Simulation summary

compound & space group & case & method & remark & result \\
\hline
Rh2Si & Pnma & 0.2 at.% excess Si & RPBE + dilute-defect thermodynamics & the same calculation in r2SCAN missed its lab check on diffusion in compounds; a lower path may exist & total effective activation energy Q$_{a}$ for diffusion parallel to the a axis by the Rh antisite/vacancy defect pair at 300 °C, sum of formation and migration terms 9.21 eV; Q$_{eff}$ for a-axis diffusion via divacancies at 300 °C, E$_{f}$ + E$_{m}$ 4.61 eV \\
Cu-site Ni at the symmetric tilt grain boundary with (101) boundary plane and [010] tilt axis in θ-CuAl$_{2}$ & - & one segregated atom for every 0.92 nm² of boundary & r2SCAN meta-GGA & not checked against measurements; a lower structure of the clean boundary exists & lowest segregation energy, referenced to a substitutional site in bulk CuAl$_{2}$ (negative values favour segregation) -0.10 eV \\
MoI$_{2}$ adspecies on the Si termination of Mo$_{5}$Si$_{3}$(110) & - & - & rev-vdW-DF2 & this method missed its lab check & ΔE$_{f}$ (vs. Mo(s), HI(g), H$_{2}$(g)) -3.54 eV \\
F-43m phase of GaAs with Si-for-As substitution at 6.25% of the As positions (doping level 1.4×10²¹ cm⁻³) & - & periodic dopants in charge state q = 0, undoped lattice parameters from r2SCAN, w/o SOC & TASK on r2SCAN geometries & not checked against measurements & free-hole count per dopant 1 \\
wurtzite GaN & P63mc & vacancy of N next to interstitial H, charge +1, spin 1/2, about Cs symmetry, nucleus: N with 4 Ga at 1.90 to 1.96 Å, 3.89 Å from the atom with the most spin, mean of 2 alike & HSE06 hybrid DFT & this charge is never the stable one & ¹⁴N A-tensor eigenvalue of smallest magnitude 3.14 MHz; principal component of A(¹⁴N) with the second-largest magnitude 3.15 MHz; ¹⁴N hyperfine A-tensor eigenvalue with the largest absolute value 4.18 MHz; part of the ¹⁴N hyperfine constant a$_{iso}$ due to core-electron spin polarization -0.21 MHz \\
Ni single atom + V_S(top) + V_S(bottom), nearest pair, in free-standing 1T-SnS$_{2}$ monolayer & - & as adsorbed, periodic sheet model with 46 atoms & HSE06+rVV10 on r2SCAN+rVV10 geometries & - & HOMO energy relative to the vacuum level on the atom's side -6.39 eV; LUMO energy relative to the vacuum level on the atom's side -4.79 eV \\
amorphous In-Ga-Zn-O (In:Ga:Zn = 1:1:2) & - & O atom (bonded to 1 In, 1 Ga and 1 Zn; 2.83 Å from the defect) at interstitial H (charge -1; as a hydroxyl; nearest metals Ga at 2.5 Å, Zn at 2.8 Å, In at 2.9 Å, Ga at 3.0 Å and Zn at 3.3 Å) & r2SCAN meta-GGA & such values missed their lab check; a learned potential made the glass; metals trap two of the electrons, and in HSE06 such forms are almost never as stable as charge +1; includes a lasting rearrangement of the glass & C_Q(¹⁷O) 4.98 MHz; EFG asymmetry parameter η 0.71 \\
RuOF$_{4}$* + AlH$_{3}$* → AlH$_{3}$F* + RuOF$_{3}$* on Ru(0001) & - & - & rev-vdW-DF2 & - & r(Ru···F) of the scissile bond in the transition structure 2.11 Å; d(F–Al) at the transition state for the incipient bond 2.52 Å; rigid-slab imaginary frequency at the first-order saddle point, given as a positive number 89 1/cm; Bader charge on the adsorbate in the transition state (net) -1.20 e; ZPVE correction to the forward barrier height -0.01 eV \\
gaseous Zr(OMe)4(NMe3) & - & - & PBE0-D3(BJ) & - & shortest Zr-O bond length (center to ligand) 1.930 Å; longest Zr–O coordination distance at the Zr center 1.971 Å; Zr-N bond length (central atom to ligand) 2.508 Å; intrinsic atomic orbital (IAO) charge of the central Zr atom 1.61 e; atoms-in-molecules (AIM) charge of the central Zr atom 2.65 e \\
the reaction Al(N(CH3)2)3* + Ti(N(CH3)2)2Cl2* → Al(N(CH3)2)3Cl* + Ti(N(CH3)2)2Cl* on Al-terminated Al3Ti(110) & - & - & rev-vdW-DF2 & close to its periodic image, so may depend on the cell's size; a much lower path may exist & r(Ti···Cl) of the scissile bond in the transition structure 3.06 Å; d(Al–Cl) at the transition state for the incipient bond 2.91 Å; rigid-slab imaginary frequency at the first-order saddle point, given as a positive number 103 1/cm; Bader charge on the adsorbate in the transition state (net) -1.88 e; ZPVE correction to the forward barrier height -0.04 eV \\
bare (100) surface of MgO & - & etch step SF4(g) → F (on 1 Mg) + SF3 (on 2 Mg and 1 O) (SF4 breaking its S-F bond), 1.41 nm² surface cell & r2SCAN+rVV10 & charges from the smooth valence density & q$_{Bader}$ summed over the atoms from the gas (adsorbed product state) -0.44 e \\
β-silicon nitride & - & H$_\text{i}$ center, charge state -1, free-carrier scattering neglected, defect concentration 1 × 10²⁰ cm⁻³, directionally averaged & HSE06 (partly with r2SCAN force constants) + T-matrix and Boltzmann transport & the same calculation in r2SCAN missed its lab check on dopants that give free carriers; the defect's scattering is probably a little low; this method makes the pure crystal's conductivity far too high; a defect's relative effect may be much too large & κ$_{L}$ reduction at room temperature 31 % \\
Pb_Sn defect in a free-standing 1T-SnS$_{2}$ monolayer & - & - & r2SCAN+rVV10 & - & q at E$_{F}$ = E$_{VBM}$ + E$_{g}$/2 0.00 e \\
amorphous SiO$_{2}$ with 4.1 OH per 100 Å² of surface & - & MoO2Cl2 adsorbed on a full inhibitor layer of CF3COOH (bound by CF3COOH + OH* → C2O2F3* + H2O; 3.4 per nm²), less one molecule per cell,, 1.45 nm² periodic slab, gas held at 10 Pa & transition-state theory on rev-vdW-DF2//r2SCAN+rVV10 & not checked against measurements; one patch of a glass that a learned potential made; the slab has a lower form; with estimated vibrations & common logarithm of the fraction of sites occupied by the intact molecule at equilibrium at 400 °C, disregarding reactions -9.2 \\
5-layer stack of H-MoTe2 in AbA CaC AbA CaC AbA stacking & - & stacking written from the bottom layer up, anion sites capitalized & DFT-LDA & not checked against measurements; the LDA lacks long-range dispersion & interlayer binding energy E$_{b}$ per interface 13.60 meV/Å² \\
reactant-side complex (gas-phase addition, VOCl$_{3}$ + BH$_{3}$ → VH(BH$_{2}$O)Cl$_{3}$) & - & singlet state & ωB97X-D3(BJ) & - & S − ΣS(free reactants) at 298 K, 1 bar -147.6 J/(mol K); r(V–B) for the extra bond linking the two reactants 2.19 Å; Mayer bond order of the additional V–B bond between the two reactants 0.49; r(V–H) for the extra bond linking the two reactants 1.79 Å; Mayer bond order of the additional V–H bond between the two reactants 0.36; r(Cl–B) for the extra bond linking the two reactants 1.80 Å \\